Calculated properties

Calculations on the cubic CoO(100)/tetragonal InGaAs<sub>2</sub>(001) [zincblende (100)] interface with r2SCAN+rVV10 yield a work of separation of 1.03 J/m², a shortest distance across of 1.95 Å and an interface dipole of -0.97 eV.
Calculations on the cubic TiC(100)/rhombohedral NaScO<sub>2</sub>(10-14) interface with r2SCAN+rVV10 (remark: this method failed a lab check: work of separation) yield a work of separation of 0.57 J/m².
Calculations on the orthorhombic PtO<sub>2</sub>(010)/tetragonal CuBSe<sub>2</sub>(101) interface with r2SCAN+rVV10 yield a work of separation of 1.81 J/m², a shortest distance across of 1.31 Å and an interface dipole of 1.98 eV.
Calculations on the fcc Co(111)/hexagonal Mg(0001) interface with r2SCAN+rVV10 yield a work of separation of 2.71 J/m², a shortest distance across of 2.51 Å and a contact potential of 1.47 eV.
Calculations on P21/c La2Si2O7(011) on Pnma SrTa2O6(100) with r2SCAN+rVV10 yield a work of separation of 1.41 J/m², a shortest distance across of 2.29 Å and an interface dipole of -2.02 eV.
With r2SCAN+rVV10, we obtain for the tetragonal CaO<sub>2</sub>(001)/orthorhombic GeS(100) interface a work of separation of 0.83 J/m², a shortest distance across of 1.69 Å and an interface dipole of 0.17 eV.
With r2SCAN+rVV10, we obtain for the trigonal SnSe<sub>2</sub>(0001)/orthorhombic perovskite BaTiO<sub>3</sub>(100) interface a work of separation of 0.44 J/m² and a shortest distance across of 3.36 Å.
Calculations on the B1 HoS(100)/tetragonal ZrS(001) interface with r2SCAN+rVV10 yield a work of separation of 0.73 J/m², a shortest distance across of 2.73 Å and a contact potential of -0.85 eV.
With r2SCAN+rVV10, we obtain for I4/mcm TiSb2(101) on Ia-3 In2O3(110) (remark: this method failed a lab check: work of separation) a work of separation of 1.48 J/m².
Calculations on the Mn5Si3-type Ti<sub>5</sub>Si<sub>3</sub>(10-10)/cubic Laves phase NdMg<sub>2</sub>(110) interface with r2SCAN+rVV10 yield a work of separation of 2.52 J/m², a shortest distance across of 2.66 Å and a contact potential of 0.44 eV.
With r2SCAN+rVV10, we obtain for cubic Rb₂PtCl₆(110) on an orthorhombic Ag₃PS₄(100) substrate a work of separation of 0.26 J/m², a shortest distance across of 2.65 Å and an interface dipole of -0.21 eV.
With r2SCAN+rVV10, we obtain for the cubic GaAs(100)/monoclinic Ba<sub>2</sub>ZnO<sub>3</sub>(001) interface a work of separation of 1.09 J/m², a shortest distance across of 1.84 Å and an interface dipole of 2.29 eV.
With r2SCAN+rVV10, we obtain for the orthorhombic FeAl<sub>3</sub>Si<sub>2</sub>(001)/tetragonal BaNb<sub>4</sub>O<sub>6</sub>(001) interface a work of separation of 2.27 J/m², a shortest distance across of 1.77 Å and a contact potential of 3.57 eV.
With r2SCAN+rVV10, we obtain for the tetragonal TaO<sub>2</sub>(110)/tetragonal SrAu<sub>2</sub>O<sub>4</sub>(112) interface (remark: this method failed a lab check: work of separation) a work of separation of 3.65 J/m².
Calculations on the body-centered cubic Mo(111)/trigonal Ni<sub>2</sub>In<sub>3</sub>(0001) interface with r2SCAN+rVV10 yield a work of separation of 4.15 J/m², a shortest distance across of 2.73 Å and a contact potential of -0.35 eV.
Calculations on the Mo-terminated MoC(0001)/Au(111) interface with r2SCAN+rVV10 yield a work of separation of 4.06 J/m², a work of adhesion (at most twice the metal's surface energy) of 2.45 J/m², a contact angle of 0 degrees and a spacing of 2.25 Å.